DFT results

Within DFT (LDA), a neutral oxygen-site vacancy (V_{O}) (site 1 of 3) in orthorhombic CrO3 (#40) (32-atom cell, O-rich growth conditions) (remark: doubtful: it includes the strain energy of another functional's geometry) is found to have a defect formation energy of 1.62 eV.
Within DFT (PBEsol), neutral antisite platinum on the gallium sublattice (Pt_{Ga}) (4-fold site) in rhombohedral PtZnGa2Al2 (#160) (24-site supercell, all Δμ = 0 relative to the elemental phases) is found to have a defect formation energy of -0.58 eV.